Calculated properties

| Compound | Symmetry | Theory | Calculated minimum direct band gap [eV] |
|---|---|---|---|
| SbSeO | I4/mmm, no. 139 | M06-SX | 0.960 |